First-principles data

W2Ga5, (100) film, about 14 Å thick | PBEsol | cell length a: 2.702 Å | unit-cell parameter b: 9.077 Å | average nearest-neighbor distance: 2.623 Å | vertical height h between the lowest and highest atoms: 12.78 Å
ordered Ba0.75Sr0.25S (space group No. 221), strontium-site rubidium, 1 in 4 | PBE | cell length a: 6.394 Å | average bond length at the dopant site (6 nearest neighbors): 3.405 Å | lattice volume change on a per-atom basis: 1.398 %